rhombohedral Ge4SSeTe2 [R3m], pressure: 6 GPa
functional: HSE
calculated minimum vertical band gap: 0.470 eV

tetragonal ZnBeGe2N4 [I-4], pressure: 1.5 GPa
functional: HSE
calculated minimum vertical band gap: 3.874 eV